Formula	Space group	Case	Functional	Remark	Result	lab value
half-Heusler ScPdSb	F4̄3m	titanium-for-scandium substitution (Ti_{Sc}), site fraction 1/8	r²SCAN	doubtful	total spin moment per cell 0.333 Bohr magnetons; maximum spin magnetic moment on a single atom 0.343 Bohr magnetons	-
ordered Si₀.₁₂₅Ge₀.₈₇₅	P4̄3m	-	Tersoff (force field)	-	V/N 22.3 Å³/atom	-
NbW	Cmme	(001) surface, 9.2 Å film	PBE	-	⟨dNN⟩ 2.746 Å; film thickness t from the outermost nuclear positions 6.675 Å; shortest interatomic distance 2.735 Å	-
Mg₂SnBr₆	C2/m	-	PBE+D3(BJ)	-	V/N 29.3 Å³/atom	-
In₂Ga	I4/mmm	(001) face, 18.9 Å thick film	r2SCAN+D3(BJ)	doubtful: it includes the strain energy of another functional's geometry	surface formation energy 0.54 J/m2	-
ordered CdTe₀.₃₇₅Se₀.₆₂₅	Cm	-	PBE	-	V/N 32.1 Å³/atom	-
B2 KCl	Pm-3m	-	GW (G0W0@PBE)	-	calculated band-gap energy 7.80 eV	KCl (Fm-3m): band gap = 8.69 eV
ordered Mg₀.₅Zn₀.₅O	R3̄m	neutral vacancy on the zinc sublattice (V_{Zn}), supercell size: 52 atoms	PBEsol+U	doubtful: the moment doesn't fit the electron count, so bands are partly filled on this k-mesh	total spin moment per cell 1.519 Bohr magnetons; maximum spin magnetic moment on a single atom 0.083 Bohr magnetons	-